Calculated properties

Ag2AlSnSe4 in I-4
functional: r²SCAN+rVV10
average volume per atom: 26.9 Å³ per atom